compound	symmetry	functional	index of refraction at 46° to the a-axis for a wavelength of 589 nm	refractive index n for 589 nm light polarised at 48° to the c axis	refractive index for 589 nm light polarised at an angle of 29° to the b-axis
GeCPH6Cl3	P1	r2SCAN+rVV10 shifted to the HSE06 gap	1.88	1.91	1.96